AK13 predicts that GaVO4 (space group Fd-3m) has a conduction-band effective mass of 4.29 mₑ.
r²SCAN+D4 predicts that ordered In<sub>0.4</sub>Al<sub>0.6</sub>As<sub>0.4</sub>Sb<sub>0.6</sub> (space group R3m) has a conduction-band effective mass of 0.06 mₑ.
LAK gives ZrCaO<sub>3</sub> (space group R-3c) a conduction-band effective mass of 0.72 mₑ.
LDA gives Ga<sub>2</sub>SeS<sub>4</sub> (space group C2/m) a conduction-band effective mass of 0.27 mₑ.
TASK predicts that MgCsRbBrCl<sub>3</sub> (space group I4mm) has a conduction-band effective mass of 0.51 mₑ.
r2SCAN predicts that AlKTe<sub>2</sub> (space group C2) has a conduction-band effective mass of 0.76 mₑ.
r²SCAN+D3(BJ) predicts that Ga<sub>2</sub>GeTe (space group I-42d) has a conduction-band effective mass of 0.05 mₑ.
r2SCAN gives HfIn<sub>2</sub>CdO<sub>6</sub> (space group R3) a conduction-band effective mass of 0.28 mₑ.